At the r2SCAN level, Zn$_{5}$RhY$_{6}$ in Cmmm shows a bulk modulus B$_{0}$ of 72 GPa. According to r2SCAN, NbVAl in Pnma has an EFG V$_{zz}$ (Nb) of -2.53 ×10²¹ V/m², an asymmetry parameter of the electric field gradient at Nb of 0.34, an absolute value of eQV_zz/h at the niobium nucleus of 19.6 MHz, a highest-frequency Nb NQR line of 3.23 MHz, an EFG V$_{zz}$ (V) of 3.34 ×10²¹ V/m² and an asymmetry parameter of the electric field gradient at V of 0.29. At the r2SCAN level, AgCuRuO4 in Imma shows a bulk modulus B$_{0}$ of 130 GPa. At the r2SCAN level, GaInAgMg in R3m shows a worst-axis resistivity scaling figure of merit ρ$_{0}$ × λ of 19.6 ×10⁻¹⁶ Ω m². According to HSE06, CrMgBiO$_{5}$ in P2$_{1}$/c has a max. abs. magnetic moment per Cr atom (within atomic spheres) of 0.78 Bohr magnetons. At the r2SCAN level, Ga$_{2}$Ti$_{6}$C in P4/mmm shows a shear elastic modulus of 81.0 GPa, a modulus of elasticity in tension of 203 GPa, a Poisson's ratio of 0.25, a mass density of 5.34 g/cm^3, a modulus of hydrostatic compression of 136 GPa and a universal anisotropic index of 0.17. At the r2SCAN level, Sn$_{4}$Co$_{4}$YGe$_{2}$ in I$\bar{4}$2m shows an average Bader charge of Y of 1.66 e, an average Bader charge of Co of -0.44 e, an average Bader charge of Sn of 0.13 e and an average Bader charge of Ge of -0.21 e. At the r2SCAN+rVV10 level, Sr2Ca3Sb4 in P21/c shows an electron effective mass m* of 0.75 m_e.